Calculated properties

According to HSE06 on r²SCAN geometries, α-Ga₂O₃:Nb (R-3c) with Nb_Ga on 3.12% of Ga sites, 1.3×10²¹ cm⁻³ (periodic neutral impurities, r2SCAN lattice of the undoped host, spin-orbit coupling neglected) (remark: not checked against measurements) has a mean energy of the 2nd-lowest spin-minority Nb d-like level in the CB above the VB edge of 7.69 eV, a lower edge of the second-lowest minority-spin Nb d band in the conduction band relative to the VBM of 7.63 eV, an E_top − E_VBM of the second-lowest minority-spin Nb d-derived level in the conduction band of 7.73 eV, an occupied fraction of the second-lowest minority-spin Nb d-like level in the CB of 0.0 % and an on-site Nb weight of the 2nd-lowest minority-spin Nb d state in the CB of 62 %.